Calculated properties

We ran r2SCAN+rVV10 on a single W adatom on the Cu(111) surface alloy with 25 at.% Sb in the outermost layer (remark: functionals disagree on its spin; the added element's arrangement is assumed) and found that its closest Cu separation at the diffusion saddle point (lowest-barrier hop) is 2.36 Å, its Δz from the clean surface's topmost atom, at the saddle point of the hop with the lowest activation energy is 1.17 Å, its Bader charge at the saddle point of the lowest-barrier hop is 0.38 e and its absolute Hirshfeld spin moment of the adatom at the saddle point of the easiest hop is 2.81 μB.